Calculated properties

HSE06 gives CaAuAl2 (Cmcm) (remark: doubtful: it includes the strain energy of another functional's geometry) a ΔE_f of -0.6 eV per atom.